DFT results

KCdSb (P63/mmc, hexagonal)
functional: r2SCAN
hole effective mass mh* harmonically averaged over directions: 0.080 mₑ

ordered AlAs0.2Sb0.8 (R3m, rhombohedral)
functional: SCAN
hole effective mass mh* harmonically averaged over directions: 0.205 mₑ

KInSiGeO6 (C2, monoclinic)
functional: PBEsol+D3
remark: doubtful
hole effective mass mh* harmonically averaged over directions: 4.275 mₑ

K2LiTlI4 (P2/m)
functional: TASK
hole effective mass mh* harmonically averaged over directions: 1.195 mₑ

ordered MgSe1.5S0.5 (Pm, monoclinic)
functional: r2SCAN+D4
remark: doubtful
hole effective mass mh* harmonically averaged over directions: 0.580 mₑ

BiGeSbSe4 (R3m, rhombohedral)
functional: r2SCAN+rVV10
hole effective mass mh* harmonically averaged over directions: 0.323 mₑ

GaAl3As2PSb (Cm)
functional: optPBE-vdW
hole effective mass mh* harmonically averaged over directions: 0.191 mₑ
maximum zone-centre vibrational frequency of the computational cell: 373.4 cm⁻¹
mixing energy relative to GaAl3P3Sb and GaAl3As3Sb in the R3m structure: 3.237 meV/atom

KAlC2O6 (R-3, rhombohedral)
functional: r2SCAN
remark: doubtful
hole effective mass mh* harmonically averaged over directions: 4.123 mₑ